Computed values

DD-RSH-CAM gives an O vacancy in HfSnO4 (space group No. 65) (4i Wyckoff site with reduced coordinates (0, 0.31, 0)) (remark: further charges may be stable) a (+2/0) charge transition level above the VBM of 3.52 eV, a (+2/0) charge transition level below the CBM of 1.88 eV, a (0/−1) charge transition level above the VBM of 5.04 eV, a (0/−1) charge transition level below the CBM of 0.37 eV, a (−1/−2) charge transition level above the VBM of 5.10 eV and a (−1/−2) charge transition level below the CBM of 0.30 eV.
HSE gives an Al-for-Zr substitution in MgZrN2 (space group No. 141) a (0/−1) charge transition level above the VBM of 0.00 eV and a (0/−1) charge transition level below the CBM of 1.60 eV.
PBE0 predicts that a N-for-O substitution in MgO (remark: N_O(+4) may not be converged) has a (+4/+3) charge transition level above the VBM of 0.58 eV.
HSE predicts that a Pm-for-Sr substitution in cubic perovskite SrTiO3 (remark: further charges may be stable; The perfect crystal gains by a distortion that a defect or a carrier set off in another calculation, so it is probably unstable at 0 K, and these numbers are for the undistorted form; 4f levels left out) has a (+1/0) charge transition level above the VBM of 3.34 eV and a (+1/0) charge transition level below the CBM of 0.00 eV.